Ca2Pd2Sn in C2/c by phonons alone in r²SCAN, at 300 K → electron λ$_{mfp}$ (300 K, r2SCAN) 5.0 nm
Mg4TiN4 in P-1 by r2SCAN → K$_{0}$ 132 GPa
Cd3(TeO3)2Cl2 in C2/m by r²SCAN+D4 (remark: without LO-TO splitting) → highest Γ-point phonon frequency 803 cm⁻¹
InGa2N3 in Cmc21, (010) surface by r2SCAN → VBM depth below vacuum 5.61 eV
ordered ZnSe$_{0.75}$S$_{0.25}$ in R3m by r2SCAN → largest eigenvalue of κ$_{lat}$ (r2SCAN, phonon BTE, T = 300 K) 15.89 W/(m·K)
Ga8SiO14 in Pmc21 by r2SCAN → shear modulus G 51 GPa, Young's modulus E 130 GPa
ZrSnO$_{4}$ in P2/c, temperature: 300, grain: 20 by r2SCAN → κ$_{L}$ along c at 300 K (r2SCAN-BTE) 13.16 W/(m·K)
melilite-type Ca$_{2}$CoSi$_{2}$O$_{7}$ by r²SCAN+U → shear modulus G 34 GPa, Young's modulus E 92 GPa
SrBiO$_{2}$I in Cmcm by rev-vdW-DF2 → density 6.57 g/cm3, formation energy ΔE$_{cp}$ relative to the most competing phases -98 meV atom⁻¹
Dy$_{6}$Ni$_{2}$Ga in Immm, (101) slab, spin-paired calculation by r2SCAN → workfunction 3.55 eV
CaCdF$_{4}$ in I4$_{1}$/amd by r2SCAN → clamped-ion dielectric permittivity ε(∞) 2.41
BiAlO$_{3}$ in Pcca by HSE06 → volume 13.4 Å³/atom
CuB4O7 in Cmcm by r²SCAN+U → volume 7.5 Å³/atom
Y$_{2}$O$_{2}$(O$_{2}$) in C2/m by HSE06 → calculated bandgap energy 5.74 eV
TbCdGa in P$\bar{6}$2m by r2SCAN → density 8.57 g/cm3, formation energy ΔE$_{cp}$ relative to the most competing phases -32 meV atom⁻¹, DOS(E$_{F}$) 0.12 per eV per atom
GaTa3N4 in Pm-3m by r2SCAN → ratio of the second-largest to the largest principal plasma energy 1, solar absorptivity of a planar surface 13 %, visible light transmission (VLT) at 10 nm film thickness 35 %, −ε$_{1}$/ε$_{2}$ at 633 nm 3.45, reflectance (633 nm) 90 %, reflectance difference between polarizations at 633 nm 0 points